Relaxed structures from a DFT study of SiMe4 adsorbed on α-cristobalite SiO2(101) with 4.9 F per nm²

They can include metastable forms and reference structures, such as a clean host or a free molecule. Learned potentials proposed many of the starting structures, and made any amorphous part.

A slab (C4F8H20O56Si33), relaxed in r2SCAN+rVV10 with the first 40 atoms held:
121
Lattice="12.8567 0 0 -2.0524 12.6918 0 0 0 29" pbc="T T F"
H 7.08 2.814 5
H 3.353 5.987 5
H -0.375 9.16 5
H 8.755 12.333 5
H 1.73 0.184 5.474
H 10.859 3.357 5.474
H 7.132 6.53 5.474
H 3.405 9.703 5.474
O 5.86 1.102 6.332
O 2.133 4.275 6.332
O 11.262 7.448 6.332
O 7.535 10.621 6.332
Si 6.589 2.542 6.355
Si 2.862 5.715 6.355
Si -0.866 8.888 6.355
Si 8.264 12.061 6.355
Si 2.254 0.294 6.843
O 9.267 0.518 6.773
Si 11.383 3.467 6.843
O 5.539 3.691 6.773
Si 7.656 6.64 6.843
O 1.812 6.864 6.773
Si 3.929 9.813 6.843
O 10.941 10.037 6.773
O 0 2.816 6.898
O 9.129 5.989 6.898
O 5.402 9.162 6.898
O 1.675 12.335 6.898
Si 5.232 0.017 7.345
O 2.383 1.84 7.29
Si 1.505 3.19 7.345
O 11.512 5.013 7.29
Si 10.634 6.363 7.345
O 7.785 8.186 7.29
Si 6.907 9.536 7.345
O 4.058 11.358 7.29
O 7.806 2.577 7.414
O 4.078 5.75 7.414
O 0.351 8.923 7.414
O 9.48 12.096 7.414
Si 9.104 1.718 7.844
Si 5.376 4.891 7.845
Si 1.649 8.064 7.845
Si 10.778 11.238 7.845
O 10.408 2.674 7.866
O 6.68 5.846 7.865
O 2.953 9.019 7.866
O -0.774 12.192 7.866
O 5.263 0.646 8.834
O 1.538 3.822 8.832
O 10.664 6.992 8.833
O 6.934 10.165 8.834
O 8.906 1.121 9.328
O 5.176 4.297 9.331
O 1.447 7.469 9.33
O 10.575 10.645 9.33
Si 4.706 0.367 10.321
O 0.243 2.1 10.3
Si 0.979 3.539 10.318
O 9.356 5.282 10.307
Si 10.103 6.715 10.32
O 5.637 8.45 10.315
Si 6.381 9.885 10.324
O 1.914 11.622 10.313
O 3.66 1.523 10.732
O -0.07 4.691 10.731
O 9.06 7.873 10.732
O 5.335 11.04 10.74
Si 9.512 1.28 10.819
Si 5.782 4.448 10.824
Si 2.053 7.619 10.822
Si -1.672 10.79 10.821
O 10.983 0.622 10.893
O 7.251 3.786 10.898
O 3.524 6.959 10.893
O -0.199 10.134 10.885
O 9.658 2.836 11.224
O 5.925 6.002 11.241
O 2.198 9.172 11.241
O -1.53 12.344 11.243
Si 12.495 0.992 11.3
Si 8.761 4.167 11.306
Si 5.032 7.336 11.308
Si 1.308 10.508 11.306
O 5.917 0.404 11.386
O 2.188 3.574 11.386
O 11.316 6.744 11.385
O 7.594 9.921 11.385
O 8.523 0.506 11.823
Si 3.495 2.728 11.796
O 4.794 3.675 11.832
Si -0.234 5.897 11.793
O 1.066 6.843 11.829
Si 8.899 9.075 11.801
O 10.209 10.007 11.83
Si 5.174 12.252 11.794
F 12.549 1.579 12.76
F 8.809 4.74 12.768
F 5.071 7.908 12.772
F 1.344 11.08 12.769
F 3.29 2.139 13.232
F -0.437 5.307 13.23
F 8.695 8.473 13.232
F 4.971 11.677 13.239
H 9.014 12.033 13.466
H 10.239 2.314 13.936
H 7.473 11.377 14.029
H 8.614 1.733 14.329
C 8.454 11.73 14.354
C 9.6 1.952 14.745
H 8.979 10.883 14.802
H -0.146 1.204 15.439
H 9.484 2.776 15.454
Si 10.347 0.45 15.582
C 12.041 0.889 16.243
H 6.185 12.333 16.61
H 12.503 0.037 16.747
H 11.984 1.708 16.964
C 7.18 12.593 16.98
H 7.583 11.713 17.488
H 9.113 0.688 17.727

A slab (C4F8H20O56Si33), relaxed in r2SCAN+rVV10 with the first 40 atoms held:
121
Lattice="12.8567 0 0 -2.0524 12.6918 0 0 0 29" pbc="T T F"
H 7.08 2.814 5
H 3.353 5.987 5
H -0.375 9.16 5
H 8.755 12.333 5
H 1.73 0.184 5.474
H 10.859 3.357 5.474
H 7.132 6.53 5.474
H 3.405 9.703 5.474
O 5.86 1.102 6.332
O 2.133 4.275 6.332
O 11.262 7.448 6.332
O 7.535 10.621 6.332
Si 6.589 2.542 6.355
Si 2.862 5.715 6.355
Si -0.866 8.888 6.355
Si 8.264 12.061 6.355
Si 2.254 0.294 6.843
O 9.267 0.518 6.773
Si 11.383 3.467 6.843
O 5.539 3.691 6.773
Si 7.656 6.64 6.843
O 1.812 6.864 6.773
Si 3.929 9.813 6.843
O 10.941 10.037 6.773
O 0 2.816 6.898
O 9.129 5.989 6.898
O 5.402 9.162 6.898
O 1.675 12.335 6.898
Si 5.232 0.017 7.345
O 2.383 1.84 7.29
Si 1.505 3.19 7.345
O 11.512 5.013 7.29
Si 10.634 6.363 7.345
O 7.785 8.186 7.29
Si 6.907 9.536 7.345
O 4.058 11.358 7.29
O 7.806 2.577 7.414
O 4.078 5.75 7.414
O 0.351 8.923 7.414
O 9.48 12.096 7.414
Si 9.104 1.718 7.845
Si 5.376 4.892 7.845
Si 1.65 8.065 7.844
Si 10.778 11.237 7.845
O 10.408 2.673 7.866
O 6.68 5.846 7.865
O 2.953 9.02 7.865
O -0.775 12.192 7.865
O 5.26 0.646 8.834
O 1.532 3.817 8.835
O 10.664 6.991 8.835
O 6.939 10.167 8.832
O 8.9 1.123 9.329
O 5.171 4.301 9.331
O 1.456 7.468 9.329
O 10.577 10.643 9.331
Si 4.695 0.369 10.32
O 0.229 2.104 10.313
Si 0.974 3.538 10.322
O 9.359 5.275 10.306
Si 10.1 6.71 10.319
O 5.634 8.445 10.292
Si 6.374 9.882 10.316
O 1.893 11.63 10.305
O 3.654 1.529 10.731
O -0.072 4.695 10.733
O 9.055 7.868 10.728
O 5.327 11.037 10.727
Si 9.503 1.273 10.823
Si 5.777 4.447 10.823
Si 2.054 7.63 10.823
Si -1.679 10.794 10.825
O 10.973 0.614 10.897
O 7.248 3.788 10.889
O 3.523 6.97 10.915
O -0.21 10.132 10.904
O 9.647 2.827 11.241
O 5.922 6 11.245
O 2.197 9.186 11.228
O -1.535 12.348 11.242
Si 12.482 0.991 11.309
Si 8.757 4.163 11.304
Si 5.038 7.342 11.305
Si 1.3 10.517 11.308
O 5.906 0.395 11.386
O 2.185 3.575 11.387
O 11.306 6.742 11.391
O 7.58 9.914 11.388
O 8.514 0.498 11.828
Si 3.492 2.731 11.801
O 4.799 3.665 11.83
Si -0.237 5.904 11.791
O 1.055 6.858 11.818
Si 8.89 9.071 11.794
O 10.187 10.021 11.83
Si 5.163 12.241 11.792
F 12.524 1.565 12.772
F 8.799 4.739 12.766
F 5.118 7.94 12.759
F 1.348 11.095 12.768
F 3.287 2.129 13.232
F -0.423 5.323 13.235
F 8.689 8.48 13.23
F 4.962 11.648 13.227
H 2.495 5.322 13.576
H 4.185 5.767 13.872
H 1.316 8.204 14.115
H 3.006 8.73 14.092
C 3.248 5.475 14.352
C 2.206 8.351 14.732
H 3.421 4.512 14.842
H 1.973 9.135 15.457
Si 2.701 6.766 15.602
H 0.404 5.869 15.886
H 4.985 7.52 16.211
C 1.234 6.106 16.556
C 4.128 7.12 16.759
H 1.491 5.194 17.099
H 4.457 6.215 17.275
H 0.874 6.835 17.286
H 3.851 7.853 17.52

A slab (C4F8H20O56Si33), relaxed in r2SCAN+rVV10 with the first 40 atoms held:
121
Lattice="12.8567 0 0 -2.0524 12.6918 0 0 0 29" pbc="T T F"
H 7.08 2.814 5
H 3.353 5.987 5
H -0.375 9.16 5
H 8.755 12.333 5
H 1.73 0.184 5.474
H 10.859 3.357 5.474
H 7.132 6.53 5.474
H 3.405 9.703 5.474
O 5.86 1.102 6.332
O 2.133 4.275 6.332
O 11.262 7.448 6.332
O 7.535 10.621 6.332
Si 6.589 2.542 6.355
Si 2.862 5.715 6.355
Si -0.866 8.888 6.355
Si 8.264 12.061 6.355
Si 2.254 0.294 6.843
O 9.267 0.518 6.773
Si 11.383 3.467 6.843
O 5.539 3.691 6.773
Si 7.656 6.64 6.843
O 1.812 6.864 6.773
Si 3.929 9.813 6.843
O 10.941 10.037 6.773
O 0 2.816 6.898
O 9.129 5.989 6.898
O 5.402 9.162 6.898
O 1.675 12.335 6.898
Si 5.232 0.017 7.345
O 2.383 1.84 7.29
Si 1.505 3.19 7.345
O 11.512 5.013 7.29
Si 10.634 6.363 7.345
O 7.785 8.186 7.29
Si 6.907 9.536 7.345
O 4.058 11.358 7.29
O 7.806 2.577 7.414
O 4.078 5.75 7.414
O 0.351 8.923 7.414
O 9.48 12.096 7.414
Si 9.105 1.72 7.843
Si 5.376 4.891 7.846
Si 1.649 8.064 7.845
Si 10.778 11.237 7.845
O 10.408 2.675 7.866
O 6.68 5.846 7.866
O 2.953 9.019 7.866
O -0.775 12.192 7.865
O 5.263 0.643 8.835
O 1.536 3.818 8.834
O 10.662 6.991 8.835
O 6.937 10.165 8.833
O 8.911 1.128 9.327
O 5.171 4.297 9.331
O 1.447 7.468 9.329
O 10.575 10.64 9.329
Si 4.707 0.355 10.322
O 0.251 2.095 10.313
Si 0.987 3.533 10.324
O 9.385 5.26 10.312
Si 10.114 6.703 10.325
O 5.658 8.427 10.3
Si 6.383 9.871 10.319
O 1.912 11.612 10.303
O 3.661 1.509 10.741
O -0.062 4.683 10.744
O 9.063 7.852 10.747
O 5.32 11.008 10.738
Si 9.515 1.266 10.82
Si 5.785 4.438 10.821
Si 2.061 7.615 10.819
Si -1.67 10.784 10.819
O 10.99 0.618 10.895
O 7.258 3.782 10.873
O 3.532 6.957 10.88
O -0.2 10.122 10.883
O 5.927 5.988 11.25
O 2.202 9.168 11.24
O -1.522 12.336 11.238
Si 12.502 0.983 11.308
O 9.644 2.814 11.264
Si 8.761 4.158 11.308
Si 5.04 7.327 11.301
Si 1.307 10.501 11.301
O 5.919 0.383 11.386
O 2.203 3.571 11.383
O 11.331 6.744 11.383
O 7.596 9.914 11.382
O 8.531 0.462 11.802
Si 3.504 2.718 11.8
O 4.809 3.655 11.832
Si -0.222 5.896 11.799
O 1.081 6.837 11.83
Si 8.9 9.067 11.801
O 10.203 10.008 11.829
Si 5.171 12.223 11.793
F 12.555 1.553 12.772
F 8.783 4.751 12.763
F 5.075 7.912 12.76
F 1.344 11.078 12.762
F 3.292 2.136 13.238
F -0.428 5.318 13.24
F 8.693 8.489 13.241
F 4.973 11.641 13.234
H 7.736 2.171 13.573
H 10.22 0.034 13.735
H 10.707 3.09 13.945
C 7.664 2.039 14.655
C 9.997 0.006 14.803
H 6.936 1.247 14.847
C 10.543 3.009 15.021
H 7.232 11.886 14.969
H 7.263 2.968 15.07
H 8.87 12.442 15.326
Si 9.33 1.645 15.43
H 10.186 3.98 15.37
H 11.517 2.825 15.481
C 9.105 1.529 17.285
H 8.399 0.737 17.55
H 8.722 2.465 17.697
H 10.051 1.309 17.785

A slab (C4F8H20O56Si33), relaxed in r2SCAN+rVV10 with the first 40 atoms held:
121
Lattice="12.8567 0 0 -2.0524 12.6918 0 0 0 29" pbc="T T F"
H 7.08 2.814 5
H 3.353 5.987 5
H -0.375 9.16 5
H 8.755 12.333 5
H 1.73 0.184 5.474
H 10.859 3.357 5.474
H 7.132 6.53 5.474
H 3.405 9.703 5.474
O 5.86 1.102 6.332
O 2.133 4.275 6.332
O 11.262 7.448 6.332
O 7.535 10.621 6.332
Si 6.589 2.542 6.355
Si 2.862 5.715 6.355
Si -0.866 8.888 6.355
Si 8.264 12.061 6.355
Si 2.254 0.294 6.843
O 9.267 0.518 6.773
Si 11.383 3.467 6.843
O 5.539 3.691 6.773
Si 7.656 6.64 6.843
O 1.812 6.864 6.773
Si 3.929 9.813 6.843
O 10.941 10.037 6.773
O 0 2.816 6.898
O 9.129 5.989 6.898
O 5.402 9.162 6.898
O 1.675 12.335 6.898
Si 5.232 0.017 7.345
O 2.383 1.84 7.29
Si 1.505 3.19 7.345
O 11.512 5.013 7.29
Si 10.634 6.363 7.345
O 7.785 8.186 7.29
Si 6.907 9.536 7.345
O 4.058 11.358 7.29
O 7.806 2.577 7.414
O 4.078 5.75 7.414
O 0.351 8.923 7.414
O 9.48 12.096 7.414
Si 9.104 1.718 7.845
Si 5.377 4.893 7.843
Si 1.649 8.064 7.846
Si 10.778 11.237 7.845
O 10.408 2.673 7.866
O 6.681 5.847 7.866
O 2.953 9.018 7.866
O -0.775 12.192 7.866
O 5.262 0.646 8.834
O 1.535 3.817 8.834
O 10.666 6.989 8.835
O 6.939 10.166 8.833
O 8.902 1.122 9.33
O 5.181 4.303 9.33
O 1.442 7.471 9.331
O 10.578 10.641 9.33
Si 4.706 0.358 10.321
O 0.236 2.104 10.316
Si 0.982 3.538 10.324
O 9.381 5.274 10.326
Si 10.119 6.712 10.327
O 5.655 8.435 10.301
Si 6.385 9.878 10.321
O 1.918 11.611 10.305
O 3.65 1.503 10.737
O -0.06 4.695 10.739
O 9.072 7.866 10.74
O 5.335 11.028 10.739
Si 9.511 1.267 10.821
Si 5.788 4.444 10.821
Si 2.059 7.617 10.819
Si -1.669 10.792 10.82
O 10.982 0.607 10.888
O 7.262 3.794 10.893
O 3.53 6.958 10.87
O -0.199 10.129 10.89
O 9.658 2.82 11.242
O 2.204 9.169 11.241
O -1.522 12.346 11.236
Si 12.49 0.987 11.306
Si 8.772 4.158 11.315
O 5.917 5.993 11.264
Si 5.033 7.337 11.302
Si 1.311 10.503 11.304
O 5.919 0.395 11.383
O 2.197 3.571 11.384
O 11.334 6.753 11.387
O 7.597 9.917 11.385
O 8.527 0.491 11.829
Si 3.498 2.715 11.794
O 4.81 3.64 11.812
Si -0.22 5.901 11.802
O 1.082 6.842 11.836
Si 8.905 9.074 11.8
O 10.203 10.022 11.833
Si 5.172 12.239 11.797
F 12.526 1.554 12.772
F 8.813 4.72 12.782
F 5.055 7.944 12.752
F 1.35 11.081 12.766
F 3.29 2.133 13.234
F -0.429 5.315 13.239
F 8.701 8.49 13.239
F 4.966 11.656 13.236
H 3.892 5.405 13.439
H 6.266 3.243 13.998
H 6.898 6.239 14.003
C 3.726 5.391 14.518
H 2.95 4.649 14.724
H 3.333 6.371 14.801
C 5.95 3.305 15.042
C 6.617 6.279 15.057
H 5.199 2.53 15.208
H 6.281 7.297 15.268
Si 5.303 5.013 15.47
H 7.525 6.1 15.638
H 6.819 3.067 15.662
C 4.913 5.077 17.3
H 4.148 4.346 17.57
H 4.545 6.064 17.592
H 5.8 4.865 17.901
